Computed values

With r2SCAN+U+rVV10, we obtain for Mn3In2Cl8 [R-3m] a maximum on-site magnetic moment of 4.49 μB, a magnetic polarization J of 0.00 T and an energy of the lowest non-ferromagnetic order relative to the ferromagnetic state of -1 meV per magnetic atom.
With r2SCAN meta-GGA, we obtain for triclinic Zn16Hf15VO48 [P1] (remark: the magnetic order is undecided) a maximum on-site magnetic moment of 0.77 μB, a magnetic polarization J of 0.01 T and an energy of the lowest non-ferromagnetic order relative to the ferromagnetic state of 0.0 meV per magnetic atom.
Calculations on cubic Ca19In8N7 [Fm-3m] with r2SCAN meta-GGA (remark: the magnetic order is undecided) yield a maximum on-site magnetic moment of 0.01 μB, a magnetic polarization J of 0.01 T and an abs((N_↑ − N_↓)/(N_↑ + N_↓)) at EF of 15 %.
With r2SCAN+U, we obtain for triclinic Ni8MnRh15O32 [P1] (remark: the magnetic order is undecided) a maximum on-site magnetic moment of 3.41 μB, a magnetic polarization J of 0.08 T and an energy of the lowest non-ferromagnetic order relative to the ferromagnetic state of -9 meV per magnetic atom.